Computed values

η-Hf3N2, partner: GaN(10-10), face: (0 0 1) by r2SCAN+rVV10 with HSE06's edges -> ΦBn at the GaN(10−10) interface (r2SCAN+rVV10, HSE06 band edges) 1.35 eV, p-type Schottky barrier height on GaN(10−10) (r2SCAN+rVV10 with HSE06 band edges) 1.90 eV
monoclinic Ca4Ge3Si (Pm), partner: GaN(10-10) by r2SCAN+rVV10 with HSE06's edges -> ΦBn at the GaN(10−10) interface (r2SCAN+rVV10, HSE06 band edges) 1.47 eV, p-type Schottky barrier height on GaN(10−10) (r2SCAN+rVV10 with HSE06 band edges) 1.77 eV
β-molybdenum monoboride, partner: GaN(10-10) by r2SCAN+rVV10 with HSE06's edges -> ΦBn at the GaN(10−10) interface (r2SCAN+rVV10, HSE06 band edges) 1.19 eV, p-type Schottky barrier height on GaN(10−10) (r2SCAN+rVV10 with HSE06 band edges) 2.06 eV